First-principles data

Ag2Ga2TeSe3 (No. 5), constrained to the Ag2Al2TeSe3 lattice by GW (G₀W₀@r²SCAN) → calculated band gap 1.39 eV
TiAu3 (I4/mmm) by PBEsol → density of states within about 0.2 eV of the Fermi energy 0.774 states/eV per atom, average electron speed at the Fermi level 3.418 10⁵ m/s, Drude plasma energy ħω_p averaged over directions 4.153 eV, in-plane Drude plasma frequency 4.399 eV, c-axis unscreened plasma energy 3.611 eV, ρ_0λ averaged over transport directions 11.04 10⁻¹⁶ Ω m²